DFT results

RhTa (space group P4/mmm, No. 123) by HSE12 -> elastic constant C13 191.6 GPa, elastic constant C33 459.3 GPa, elastic constant C44 115.1 GPa, Poisson's ratio (Hill average) 0.348, longitudinal speed of sound in a polycrystal 5.049 km/s, transverse speed of sound in a polycrystal 2.439 km/s
Li2KAs (space group R-3m, No. 166) by DFT (PBEsol) -> elastic constant C13 0.69 GPa, elastic constant C33 30.60 GPa, elastic constant C44 6.48 GPa, Poisson's ratio (Hill average) 0.198